Simulation summary

r2SCAN predicts that cubic SrCaAgAs [F-43m] has a mean atomic volume of 26 Å³ per atom.
LDA gives tetragonal ZrTiAg [P4/nmm] (remark: doubtful: it includes the strain energy of another functional's geometry) a formation enthalpy of -0.1 eV per atom.